Computed values

We ran DFT (PBEsol) on TaMo3CN in Cm, No. 8 and found that its frequency of the lowest Γ-point optical mode (negative values denote imaginary frequencies) is 133.2 cm^-1, its electron-phonon interaction constant lambda is 0.598 and its mean free path le of conduction electrons at room temperature is 3.989 nm.